First-principles data

Rb2KNbO4 in No. 121 was studied in GGA-PBEsol, where its calculated minimum direct energy gap equals 3.467 eV.